Calculated properties

- Si₂N₂O (space group Cmc2₁, orthorhombic), Cᵢ migration, path: the lowest for long-range travel along one line, charge -2: DFT (r2SCAN) (remark: a rival form or path lies close; not checked against measurements) volume of migration, defined as +∂E_m/∂p -3.2 Å³, dE_m/dε for in-plane biaxial strain, (001) plane (ε > 0 in tension) 102 meV/%, change in migration barrier per unit tensile strain, uniaxial stress along [100] 39 meV/%
- wurtzite ZnO (space group P6₃mc, hexagonal), Auᵢ migration, path: the lowest for long-range travel, charge +1: DFT (PBEsol) (remark: a rival form or path lies close; not checked against measurements) volume of migration, defined as +∂E_m/∂p -0.1 Å³, dE_m/dε for in-plane biaxial strain, (001) plane (ε > 0 in tension) -37 meV/%, minimum strain derivative of the migration barrier over orientations, uniaxial stress along [100] (tensile strain positive) -23 meV/%, upper limit over orientations of the slope of hopping barrier versus tensile strain, uniaxial loading along [100] 2 meV/%
- α-quartz GeO₂, Bᵢ migration, path: the lowest for long-range travel along one line, charge +3: DFT (r2SCAN) (remark: depends on the cell's size; a rival form or path lies close; not checked against measurements) volume of migration, defined as +∂E_m/∂p -1.7 Å³, dE_m/dε for in-plane biaxial strain, (001) plane (ε > 0 in tension) 47 meV/%, minimum strain derivative of the migration barrier over orientations, uniaxial stress along [100] (tensile strain positive) -5 meV/%, upper limit over orientations of the slope of hopping barrier versus tensile strain, uniaxial loading along [100] 44 meV/%
- zincblende InP (space group F-43m, cubic), Cᵢ migration, path: the lowest for long-range travel, charge +2: hybrid DFT (HSE06) (remark: a rival form or path lies close; the same calculation in r2SCAN missed its lab check) volume of migration, defined as +∂E_m/∂p -2.3 Å³, biaxial strain sensitivity of the activation energy for migration, (001) plane, tension positive, signed minimum over orientations -41 meV/%, rate of change of the diffusion barrier with equibiaxial tensile strain in the (001) plane, highest value over orientations 108 meV/%, minimum strain derivative of the migration barrier over orientations, uniaxial stress along [110] (tensile strain positive) -42 meV/%, upper limit over orientations of the slope of hopping barrier versus tensile strain, uniaxial loading along [110] 92 meV/%
- bixbyite In₂O₃ (space group Ia-3, cubic), interstitial vanadium diffusion, path: the lowest for long-range travel, charge +3: DFT (r2SCAN) (remark: energies and stresses disagree on it; not checked against measurements) volume of migration, defined as +∂E_m/∂p 6.6 Å³
- monoclinic ZrO₂ (space group P2₁/c, monoclinic), Sᵢ migration, path: the lowest for long-range travel within one plane, charge +2: hybrid DFT (HSE06) (remark: a rival form or path lies close; not checked against measurements) volume of migration, defined as +∂E_m/∂p 11.5 Å³, dE_m/dε for in-plane biaxial strain, (001) plane (ε > 0 in tension) -54 meV/%, change in migration barrier per unit tensile strain, uniaxial stress along [100] 27 meV/%
- zinc-blende GaP (space group F-43m), Hf migration by the vacancy mechanism, path: the lowest for long-range travel, on Ga's site, paired with a vacancy of Ga, charge -2: DFT (PBEsol) (remark: a rival form or path lies close; not checked against measurements) volume of migration, defined as +∂E_m/∂p 5.3 Å³, biaxial strain sensitivity of the activation energy for migration, (001) plane, tension positive, signed minimum over orientations -82 meV/%, rate of change of the diffusion barrier with equibiaxial tensile strain in the (001) plane, highest value over orientations 17 meV/%, minimum strain derivative of the migration barrier over orientations, uniaxial stress along [110] (tensile strain positive) -51 meV/%, upper limit over orientations of the slope of hopping barrier versus tensile strain, uniaxial loading along [110] 38 meV/%
- wurtzite BeO, Brᵢ migration, path: the lowest for long-range travel within one plane, charge +1: DFT (r2SCAN) (remark: a rival form or path lies close; not checked against measurements) volume of migration, defined as +∂E_m/∂p -0.7 Å³, dE_m/dε for in-plane biaxial strain, (001) plane (ε > 0 in tension) -15 meV/%, minimum strain derivative of the migration barrier over orientations, uniaxial stress along [100] (tensile strain positive) -59 meV/%, upper limit over orientations of the slope of hopping barrier versus tensile strain, uniaxial loading along [100] 30 meV/%